crystal	symmetry	case	theory	remark	directional harmonic mean hole mass ⟨1/m_h*⟩⁻¹ [mₑ]
CuIn4AlSe8	P-42m	-	PBEsol	doubtful: the gap is so narrow that the bands may be inverted	0.232
Al2S2Se	Imm2	-	LDA	-	0.743
K2ZrClI3Br2	Cm	-	LDA	doubtful	1.117
AlGaB2Sb3As	Pm	-	r2SCAN	doubtful: the gap is so narrow that the bands may be inverted	0.186
TiSi2C3	Pmm2	-	PBEsol	doubtful	1.011
Na2Mg2PAs	P4mm	-	r2SCAN	-	0.418
Li3H3As2	Pm	-	N12	-	0.582
Ca2SCl2	P-3m1	-	r2SCAN+rVV10	-	1.016
NaBiTi2O6	Imm2	-	r2SCAN	-	1.398
Sr3CaSO3	Amm2	-	HSE06	-	0.721
SrCaSF2	I4mm	periodic 1/1 multilayer	r2SCAN	doubtful	1.028
CsSnFBr2	P2_1/m	-	r2SCAN	doubtful	1.138